Bi2O2S3Sr2 [C2/m, monoclinic], (010)-oriented surface, 4.0-Å-thick slab
functional: HSE06
theoretical smallest direct gap: 3.667 eV